First-principles data

DFT-r2SCAN run on orthorhombic Ag7Cu in Cmmm, (100) face, 19.4 Å thick film finished: surface energy = 1.12 J m⁻²
DFT-r2SCAN run on AlTiSiN in P63mc, (10-10) surface, 12.3 Å film (remark: doubtful: the cells may differ in a second way, such as a distortion that only some of them made, so their differences needn't come from the stated change) finished: surface energy = 1.25 J m⁻²
DFT (LDA) run on orthorhombic GaO4Ta in Pnc2, (110) face, 8.5 Å thick film (remark: doubtful: it includes the strain energy of another functional's geometry) finished: surface energy = 1.79 J m⁻²
PET-OMAD-S (machine-learned potential) run on monoclinic Ge4Ta3Zr2 in P21/c, (010) face, 10.4 Å thick film finished: surface energy = 2.23 J m⁻²
DFT-PBEsol run on hexagonal HfNiP in P63/mmc, (11-20) face, 7.4 Å thick film finished: surface energy = 2.35 J m⁻²
r2SCAN+SOC run on monoclinic Mo6Nb2W in C2/m, (001) face, 9.8 Å thick film (remark: doubtful: it includes the strain energy of another functional's geometry) finished: surface energy = 3.16 J m⁻²
DFT-PBEsol run on Sr4Te3 in R-3m, (10-11) surface, 11.9 Å film finished: surface energy = 0.75 J m⁻²
MACE-MPA-0 (machine-learned potential) run on rhombohedral Na2O6TeTi in R-3, (11-20) face, 5.4 Å thick film finished: surface energy = 0.70 J m⁻²
DFT-HSE06 run on tetragonal AuMoZr2 in P4/mmm, (110) face, 4.8 Å thick film (remark: doubtful: it includes the strain energy of another functional's geometry) finished: surface energy = 1.79 J m⁻²
DFT-r2SCAN run on rhombohedral MgRh4Sb2Y in R-3m, (11-20) face, 8.9 Å thick film finished: surface energy = 1.16 J m⁻²
DFT-PBEsol run on monoclinic C2CeCo in Cc, (010) face, 13.0 Å thick film finished: surface energy = 1.55 J m⁻²
MACE-MPA-0 (machine-learned potential) run on trigonal CrKS2 in P-3m1, (10-10) face, 9.3 Å thick film finished: surface energy = 0.37 J m⁻²
DFT-HSE06 run on orthorhombic Ni5Ta in Cmmm, (100) face, 9.0 Å thick film (remark: doubtful: it includes the strain energy of another functional's geometry) finished: surface energy = 2.56 J m⁻²
TM run on rhombohedral LiN3 in R-3m, (11-20) face, 9.7 Å thick film (remark: doubtful: it includes the strain energy of another functional's geometry) finished: surface energy = 0.28 J m⁻²
DFT-r2SCAN run on orthorhombic CuLa3 in Pnma, (100) face, 10.5 Å thick film finished: surface energy = 0.86 J m⁻²
DFT-r2SCAN run on orthorhombic Co4IrRu in Amm2, (010) face, 6.5 Å thick film (remark: doubtful: it includes the strain energy of another functional's geometry) finished: surface energy = 2.56 J m⁻²
DFT-r2SCAN run on Sn2STe in Pmc21, (010) surface, 4.6 Å film (remark: doubtful: the cells may differ in a second way, such as a distortion that only some of them made, so their differences needn't come from the stated change) finished: surface energy = 0.15 J m⁻²
SevenNet-0 (machine-learned potential) run on orthorhombic Br3K2Tl in Immm, (010) face, 9.8 Å thick film finished: surface energy = 0.08 J m⁻²
DFT-PBEsol run on tetragonal IN3Rb2 in P4/mbm, (100) face, 6.2 Å thick film finished: surface energy = 0.16 J m⁻²
PET-OMAD-S (machine-learned potential) run on tetragonal Mo2Ta5 in I4/mmm, (100) face, 8.1 Å thick film finished: surface energy = 3.11 J m⁻²
r2SCAN+SOC run on monoclinic AsGa3In2P4 in Cm, (010) face, 6.0 Å thick film (remark: doubtful: it includes the strain energy of another functional's geometry) finished: surface energy = 0.80 J m⁻²
DFT (LDA) run on InAl2As2Sb in I-4m2, (100) surface, 6.3 Å film (remark: doubtful: it includes the strain energy of another functional's geometry) finished: surface energy = 0.78 J m⁻²
DFT-r2SCAN run on Y6AlTe2 in P-62m, (10-10) surface, 21.3 Å film finished: surface energy = 0.68 J m⁻²
PET-OMAD-S (machine-learned potential) run on tetragonal Al2SrZn2 in I4/mmm, (100) face, 8.4 Å thick film finished: surface energy = 0.96 J m⁻²
DFT-HSE06 run on monoclinic BaCd2Cs2O4 in C2/m, (010) face, 4.0 Å thick film finished: surface energy = 0.30 J m⁻²
DFT-r2SCAN run on tetragonal Co4CuGa5 in P4/mmm, (110) face, 8.0 Å thick film finished: surface energy = 1.37 J m⁻²
DFT-PBEsol run on cubic AgCs2F6Lu in Fm-3m, (110) face, 9.7 Å thick film finished: surface energy = 0.28 J m⁻²
DFT-r2SCAN run on monoclinic BiO6Pb2Sc in P21/c, (010) face, 11.7 Å thick film finished: surface energy = 0.96 J m⁻²
DFT-PBEsol run on tetragonal CrIr2Zn in P4/mmm, (110) face, 3.8 Å thick film finished: surface energy = 2.96 J m⁻²
OFR2 run on tetragonal AgPd2V in P4/mmm, (110) face, 9.8 Å thick film (remark: doubtful: it includes the strain energy of another functional's geometry) finished: surface energy = 1.70 J m⁻²
PET-OMat-S (machine-learned potential) run on monoclinic Ag4La5 in C2/m, (010) face, 4.0 Å thick film finished: surface energy = 0.73 J m⁻²
DFT-PBEsol run on cubic CrRh3 in Pm-3m, (311) face, 5.6 Å thick film finished: surface energy = 3.00 J m⁻²